At the B3LYP-D4/C-PCM level, the first transition state in the aqueous oxidation of the Si-Si bond of SiH(OSiH3)(SiH3)-SiH3 (a cluster model of silicon's native oxide) by H2O2 with NH3 (3 further explicit waters, etchant at 1 mol/L, its parts already together, multistep oxidation; at this point: Si-O forms and H transfer) shows a Si-Si bond distance (bond to the leaving group) of 2.349 Å, a modulus of the imaginary frequency ωi of 764 cm^-1, a Si···O distance for the bond being formed of 2.482 Å and an angle θ between the incipient bond and the bond to the leaving group (LG) of 80 deg.

According to B3LYP-D4/C-PCM, the third transition state in the aqueous oxidation of the Si-Si bond of SiF3-SiH3 (a cluster model of silicon) by H2O2 with NH3 (3 further explicit waters, etchant at 1 mol/L, its parts already together, multistep oxidation; at this point: Si-O forms, Si-Si breaks, O-O breaks and H transfer) has a Si-Si bond distance (bond to the leaving group) of 2.457 Å and a modulus of the imaginary frequency ωi of 425 cm^-1.